r2SCAN+D4 gives triclinic PSOF<sub>7</sub> (space group P-1) (no spin) a mean atomic volume of 14.7 Å3/atom.
r2SCAN+U gives monoclinic Ac<sub>2</sub>MnPtO<sub>6</sub> (space group P2<sub>1</sub>/c) a formation enthalpy of -2.63 eV atom⁻¹.
r2SCAN linear response, mean field gives Li3Ni2Ga3O8 (space group R-3m) (transition: Curie) a linear-response mean-field estimate of the Curie point of 608 K.
DFT (PBEsol) gives MgNi2Sb (space group Fm-3m) (compare: mixture) an electronic band gap from the PBE functional revised for solids (PBEsol) of 0.00 eV.
r2SCAN+U gives monoclinic Mn<sub>2</sub>CrO<sub>6</sub> (space group P2<sub>1</sub>/c) a computed minimum direct band gap of 0.74 eV.
HSE06 (with PBE's spin-orbit coupling added) gives trigonal Mg<sub>2</sub>ZrI<sub>6</sub> (space group P3m1) (gap: HSE06, wavelength: 589, thickness: 500) a computed difference between the minimum direct and fundamental band gaps including spin–orbit coupling of 0.00 eV.
DFT (r2SCAN) gives trigonal Mg(BF<sub>4</sub>)I (space group P3) a theoretical density of 3.02 g/cm³, an energy relative to competing phases of 57 meV/atom and an E<sub>coh</sub> of 4.60 eV atom⁻¹.
r2SCAN+rVV10 gives monoclinic Cs<sub>2</sub>RbMnCl<sub>6</sub> (space group C2/m) a theoretical density of 3.29 g/cm³, an energy relative to competing phases of 24 meV/atom and an E<sub>coh</sub> of 3.38 eV atom⁻¹.